At the harmonic transition-state theory on rev-vdW-DF2 level, 1,3-cyclohexadiene dissociation (C6H8* → cyclo-CH2CHCHCHCHCH* + H*) on Ir(100) (chd: 1,3-cyclohexadiene) (remark: this method missed its lab check on barriers) shows a log10 kf(200 °C) in s⁻¹ of 12.5, a log10 kf(300 °C) in s⁻¹ of 12.6, a log10 kf(400 °C) in s⁻¹ of 12.7, a log10(k_rev/s⁻¹) at 300 °C, per site at unit coverages of 3.6 and a log10 of the reaction probability per gas-surface collision at 300 °C of 0.0.
At the DFT (LDA) level, the noncentrosymmetric orthorhombic Pca2₁ polymorph of ZrO2 (+2% biaxially strained (011) film, homogeneous polarization reversal, O ions traversing the metal planes, Pbcm path) (remark: the same calculation in r2SCAN+rVV10 missed its lab check; real films switch at far lower fields) shows an ideal coercive field from the steepest point of the switching energy profile, forward of 14.1 MV/cm and a backward intrinsic coercive field (maximum-slope estimate from the switching path) of 14.1 MV/cm.
According to PBEsol on r²SCAN geometries, vacancy-mediated Co diffusion in ZrSi2 in Cmcm (substitutional on the Si site, bound to V_Si, lattice parameters c < a < b, chemical-potential bounds set by elemental phases or spontaneous vacancies, no competing compounds) (remark: the same calculation in r2SCAN missed its lab check; diffusion in real samples may be far faster) has an activation energy of diffusion with equilibrium vacancies, Zr-rich of 1.32 eV and an activation energy of diffusion with equilibrium vacancies, Si-rich of 2.46 eV.
According to r²SCAN+rVV10 on rev-vdW-DF2 geometries, an ordered monolayer of the phosphonic acid C4H11O3P (R-PO(OH)2 → RPO3* + H2, R = butyl) on bare RuAl(110) (3.19 molecules per nm², 2 per cell) (remark: not checked against measurements; r2SCAN+rVV10's magnetism here may be an artefact; the molecules pull a cation off the surface, and may etch it) has a grafting energy per molecule from the vapour onto the ungrafted surface (favourable when negative) of -2.82 eV.
According to HISS, regular Si-Si bond + 2 F, near the SiO2/Si0.5Ge0.5(001) interface (Si0.5Ge0.5 strained to Si) (1.6 angstroms inside the Si0.5Ge0.5 from interface 1) (remark: one site in one model; shallow levels aren't counted; its depth differs with its charge) has a charge state with the lowest formation energy at every Fermi level in the Si0.5Ge0.5 gap of 0.00 e.
According to binary-encounter-Bethe (BEB) theory on G0W0 levels//ωB97X-D3(BJ), gaseous SeO2(OH) (name: hydroxodioxoselenium) (remark: not checked against measurements) has an electron energy at which the ionization cross section peaks of 91 eV.
According to HSE06 ΔSCF on r²SCAN geometries, an In atom (with a share of the trapped electrons; neighbours O at 2.06, 2.15, 2.28 and 2.52 Å; nearest metal In at 2.83 Å; 3.98 Å from the defect) at interstitial H (charge -1; as a hydroxyl; nearest metals In at 2.6 Å, In at 2.7 Å, In at 2.9 Å, In at 3.2 Å and In at 3.2 Å) in amorphous-phase In2O3 (remark: not checked against measurements; a learned potential made the glass; metals trap two of the electrons, and in HSE06 such forms are almost never as stable as charge +1; includes a lasting rearrangement of the glass; without the cell's charged background, about 0.2 eV higher per unit of positive charge) has an In 3d core-level binding energy shift relative to the In average in the defect-free film of -0.09 eV.
According to DFT (r2SCAN), an In atom (bonded to 5 O; 3.66 Å from the defect) at an O vacancy with one H 2.9 Å away (charge -1; as H on metal; the missing O was bonded to 1 Ga and 3 Zn; the metals nearest to the vacant site are Zn at 1.7 Å, Ga at 1.7 Å, Zn at 1.7 Å, Zn at 2.6 Å and Zn at 2.9 Å) in a-InGaZnO (In:Ga:Zn = 1:3:6) (remark: such values missed their lab check, which had only other elements; a learned potential made the glass; metals trap two of the electrons, and in HSE06 such forms are almost never as stable as charge +1) has a quadrupole coupling constant C_Q of ¹¹⁵In of 226 MHz and an EFG asymmetry parameter η of 0.84.
According to r²SCAN-D4/SMD//B3LYP-D4, the aqueous oxidation of the Si-Sb bond of SiH2(OH)-SbH2 (a cluster model of antimony-doped silicon) by HO2⁻ (3 additional explicit water molecules, 1 M etchant, stepwise oxidation) (remark: this method missed its lab check) has a Gibbs free energy barrier at 25 °C (largest rise from the reactants or any preceding minimum, including off-path minima) of 36.7 kJ/mol.
According to optB88-vdW//rev-vdW-DF2, the reaction AlH2(N(CH3)2)* → AlH(N(CH3)2)* + H* on Al/Cu-terminated η2-CuAl(001) (axes b < c < a) (remark: this method puts whole depositions too far uphill) has a ΔEr (each adsorbed species calculated separately) of 0.13 eV.
According to RPBE//r²SCAN+rVV10, the reaction GaBr* + 2 F* → Ga vacancy + GaF2Br(g) at a top Ga atom (originally bonded to 5 F) on GaF3(01-12) at its fivefold site (2.01 nm² surface cell) (remark: not checked against measurements; a state may be metastable) has an E_des(etch product) of 1.71 eV.
At the transition-state theory on PBEsol level, a single Zr adatom at a triangular-microfacet step edge (B step) on the (111) face of Pd (remark: the same calculation in r2SCAN+rVV10 missed its lab check on barriers; the adatom is metastable, as it's lower once it enters or rearranges the surface; the program warned about an electronic state) shows an interlayer mass-transport rate per path, hopping mechanism, downward, at 25 °C of 4.2e-09 s⁻¹, an interlayer mass-transport rate per path, hopping mechanism, downward, at 100 °C of 5.6e-05 s⁻¹, an interlayer mass-transport rate per path, hopping mechanism, downward, at 250 °C of 2.8 s⁻¹ and an interlayer mass-transport rate per path, hopping mechanism, downward, at 400 °C of 1100 s⁻¹.
At the PBEsol on HSE06 geometries level, an O vacancy (charge +2; 6.0 Å into the β-Ga2O3 from the interface; nearest its centre are Ga at 2.2 Å, Ga at 2.3 Å and Ga at 2.3 Å) in a stack of amorphous Al2O3 on β-Ga2O3(-201) (remark: atoms' shifts narrowly missed their lab check; one small model of the interface; the glass has partly ordered) shows a defect-induced Ga 2p core-level binding-energy shift without final-state effects, for an individual atom 2.2 Å from the defect centre of 0.91 eV, a defect-induced Ga 2p BE shift without final-state effects (mean of 2 atoms 2.3 Å from the defect center) of 0.92 eV, a defect-induced O 1s BE shift without final-state effects (mean of 3 atoms 2.5 Å from the defect center) of 0.92 eV, a defect-induced O 1s BE shift without final-state effects (mean of 2 atoms 2.8 Å from the defect center) of 0.64 eV, a defect-induced ΔEB(O 1s) (initial state, averaged over 2 atoms 2.9 Å from the defect center, lower of 2 distinct values there) of 0.28 eV and a mean defect-induced chemical shift of the oxygen 1s binding energy (initial state, 2 atoms, higher-valued of 2 environments at 2.9 Å from the defect centre) of 0.64 eV.
According to HSE06 ΔSCF on r²SCAN+rVV10 geometries, an O atom (in C5H5FeO3; bonded to O and C; one of 2 alike) of the adsorbed product of the step O-Fe(C5H5)* + O3 → O-Fe(C5H5O3)* (earlier: FeCp2 binds at O-H and loses Cp as CpH) on low-cristobalite SiO2 (101) facet terminated by single silanols at 4.9/nm² (surface concentration Γ = 0.61 nm⁻²) (remark: its lab check passed, but had no case like this; the product may have lower forms; less sure, as electrons probably drifted into a level that the hole pulls down) has an O 1s core-level binding energy (CLBE, from the surface's pre-adsorption vacuum level, aligned to one measured peak) of 539.22 eV and an O 1s relative binding energy (substrate line set to zero) of 1.27 eV.
At the LAK on r²SCAN geometries level, an In atom (bonded to 5 O at 2.06 to 2.21 Å) in a-InGaZnO (In:Ga:Zn = 3:2:1) (defect-free, melt-quenched sample 6) (remark: such values missed their lab check, which had only other elements; a learned potential made the glass) shows a quadrupole coupling constant C_Q of ¹¹⁵In of -222 MHz.
At the r²SCAN+rVV10 level, Sc on Mo's site in 3R-MoS2 in R3m shows a Bader charge of the Sc atom in charge state -1 of 1.67 e, a Bader charge of the Sc atom in charge state -2 of 1.65 e and a Bader charge of the Sc atom in charge state -3 of 1.63 e.
At the PW6B95-D3(BJ)//ωB97X-D3(BJ) level, Ru(CO)4 + GeH4 → RuH(GeH3)(CO)4 (gas phase, oxidative addition) (remark: the same calculation in ωB97M-V missed its lab check on transition metals' reaction enthalpies) shows a heat of reaction ΔH at 298 K of -134.7 kJ/mol.
At the HSE06 ΔSCF level, a Si atom (bonded to 2 O at 1.66 to 1.75 Å, 1 N at 1.72 Å and 1 Si at 2.58 Å; 1.8 Å from the defect's centre; 1.3 Å into the amorphous Si4O5N2 from the interface) at an N vacancy (charge +1; 0.4 Å into the amorphous Si4O5N2 from the interface) in a stack of Si4O5N2 layer on the (001) surface of silicon (remark: atoms' shifts narrowly missed their lab check; one small model of the interface; atoms move off their sites; the frozen core made Si's shifts 12% too large in test molecules; includes this model's interface dipole) shows a Si 2p BE shift (zero at the mean line inside defect-free Si) of 3.62 eV.
At the DFT (r2SCAN) level, an H atom (of a hydroxyl; nearest O at 0.974 and 1.88 Å; its O has In at 2.23 Å (which has 6 O), In at 2.24 Å (6 O), Zn at 2.34 Å (6 O)) at interstitial H (charge +1; as a hydroxyl; nearest metals In at 2.4 Å, Zn at 2.5 Å, Zn at 2.6 Å, In at 2.6 Å and In at 2.6 Å) in a-InGaZnO (In:Ga:Zn = 3:1:1) (remark: such values missed their lab check, which had only other elements; a learned potential made the glass) shows a ²H C_Q of 0.268 MHz and an EFG asymmetry parameter η of 0.03.
According to DFT (r2SCAN), a Ga–N defect pair (GaAs–NAs) in cubic GaAs (ground-state configuration in each charge state) has a trace of the relaxation volume tensor for q = -1, EF at the VBM of -25.4 Å3, an Ω_rel for q = -1 with EF at the conduction-band minimum of -43.1 Å3, a min. slope of formation energy vs. (001) biaxial tensile strain across orientational variants of the defect, q = -1, EF = VBM of 89 meV/%, a (dE_f/dε_∥)_max over orientations, (001) biaxial strain, tension positive, q = -1, EF = E_VBM of 153 meV/%, a lowest slope of formation energy vs. tensile strain among defect orientations, uniaxial stress along [110], charge -1, Fermi level at the valence band maximum of 38 meV/% and a maximum strain derivative of the defect formation energy over orientations, uniaxial tension along [110], charge state -1, Fermi level at the VBM of 77 meV/%.
According to DFT (PBEsol), Co3 cluster adsorbed on clean GaN(10-10) (most stable configuration found, no reaction with the surface) (remark: the same calculation in r2SCAN+rVV10 missed its lab check; the intact adatom is only metastable; a much lower form may have been missed) has an average adatom–adatom binding energy per atom of the cluster, isolated-adatom reference (positive = attractive) of 0.87 eV and a ΔE for detaching one adatom to infinite separation on the surface of 1.21 eV.
According to RPBE//rev-vdW-DF2, the reaction Ni(iPr-amd)2* → Ni(CH3CH(CH2)NC(CH3)NCH(CH3)CH3)(iPr-amd)* + H* on Ni/Si-terminated NiSi(010) (axes b < a < c) (iPr-amd: N,N'-diisopropylacetamidinate) (remark: this method puts whole depositions too far uphill; the surface itself rearranges; may include a sideways shift of the top layer, which this method favours) has a ΔEr (each adsorbed species calculated separately) of -1.18 eV.
According to DFT (r2SCAN), Cl interstitial migration in Ti2AlC in P6_3/mmc (top of the in-plane migration barrier, (001) plane, Cl in a 3Al+3Ti+1C environment, host Al off-lattice) (remark: rough, from a coarse k-mesh) has a V_rel of 10.7 Å3.
According to rev-vdW-DF2, Si-terminated NiSi2(111) with F at the transition state for inward diffusion (5.9 at./nm² of adsorbed F (3 per simulation cell), path linking the weakest-bound atom's most stable surface and subsurface (to 2.58 Å depth) sites, others as surface spectators) (remark: a whole plane shifted sideways, so it may depend on the slab's size; the saddle leads to a state with another adatom moved) has a h_F above the clean-surface top atomic plane of -1.55 Å, a shortest F–Si distance of 1.74 Å, a minimum separation between this F and the remaining F adatoms of 4.07 Å and a Bader net atomic charge Q(F) of -0.93 e.
At the r²SCAN+rVV10 level, the etch step ClF3(g) → ClF2 (on 1 O) + F (on 1 Ge) (ClF3 breaking its Cl-F bond) on bare (110) surface of rutile GeO2 (1.07 nm² surface cell) (remark: sensitive to the slab's thickness) shows a vacuum-referenced highest occupied eigenvalue of the slab prior to the step of -8.29 eV, a lowest unoccupied level of the slab relative to the vacuum level before reaction of -6.03 eV and a μ⊥(products adsorbed) − μ⊥(initial surface) per cell, positive toward the vacuum of 0.05 e Å.
According to hybrid DFT (HSE06), B on C's site next to P on Si's site in 3C-SiC in F-43m (3C polytype, charge +1, spin 1/2, about Cs symmetry, nucleus: C with 4 Si at 1.88 to 1.89 Å, 3.08 Å from the atom with the most spin, mean of 2 alike) (remark: probably depends on the cell's size) has a ¹³C Fermi contact term a of 2.23 MHz, a ¹³C anisotropic hyperfine parameter b (A∥ = a + 2b) of 2.45 MHz, a net unpaired spin inside the atomic Voronoi polyhedron of 0.021 electrons, a l = 0 projected spin population in the atom's PAW sphere of 0.001 electrons and a p-projected spin magnetization within the atom's PAW sphere of 0.013 electrons.
At the G0W0@ωB97X-D3(BJ)//ωB97X-D3(BJ) level, gaseous Sb2 (name: diantimony) shows a negative of the energy of occupied level 1 relative to vacuum, counted from the highest, degenerate levels grouped of 8.6 eV.
According to harmonic transition-state theory on rev-vdW-DF2, the reaction AlCl* + H* → Al* + HCl* on Al-terminated Ni2Al3(10-11) (remark: this method missed its lab check on barriers; probably too high; only an estimate, as no saddle converged) has a log10(kf/s⁻¹) at 200 °C, per site at unit coverages of -10.4, a log10(kf/s⁻¹) at 300 °C, per site at unit coverages of -6.0, a log10(kf/s⁻¹) at 400 °C, per site at unit coverages of -2.9 and a log10(k_rev/s⁻¹) at 300 °C, per site at unit coverages of 9.8.
According to DFT (PBEsol), wurtzite Al0.75Sc0.25N with 4.17% Zn and 4.17% Si on the cation sublattice (σ = 0, Al32Sc12Si2Zn2N48 SQS (one configuration), homogeneous P reversal, wurtzite → h-BN-like → inverted wurtzite) (remark: not checked against measurements) has a ferroelectric switching energy barrier of 98.6 meV per formula unit, an energy of the switched state relative to the initial state, with the dopant sites unchanged of 5.0 meV per formula unit and a Ps = ΔP/2 along the c axis of 116.3 μC cm⁻².
At the HSE06 on r²SCAN+rVV10 geometries level, Er:HfO2 in the antipolar Pbca phase, 6.25 cation% Er, with compensating V_O on 1.56% of O sites (in-plane lattice fixed to the polar phase's (111) plane at -2% biaxial strain, most stable orientation of this phase, one Hf30Er2O63 special quasirandom structure) (remark: not checked against measurements; 4f levels left out) shows a highest occupied level relative to that of the polar Pca2_1 film, aligned at the anions of -0.16 eV and an anion-aligned conduction band edge, with the polar Pca21 film's conduction band edge as zero of 0.43 eV.
At the hybrid DFT (HSE06) level, an Al–H defect pair (Al_Mg–H_i) in periclase (MgO) (charge state +1, total spin 1/2, point group approx. Cs) (remark: this charge is never the stable one) shows a spin population summed over all Al atoms of 0.00 electrons, a spin population summed over all H atoms of 0.51 electrons, a spin population summed over all Mg atoms of 0.02 electrons and a spin population summed over all O atoms of 0.47 electrons.
At the r²SCAN+rVV10 level, the band of the bend of SiH bonded to three Si (the higher in wavenumber of 2 such; one mode per cell) at the reacting site after the step BH3(g) → BH2* + H* (at neighbouring atoms of two dimers in one row (bare Si and bare Si)) on otherwise H-terminated Si(001)-2×1 (cell area 2.4 nm²) (remark: not checked against measurements; the product may have lower forms) shows an infrared band strength per cell for out-of-plane polarisation of 0.1 km/mol.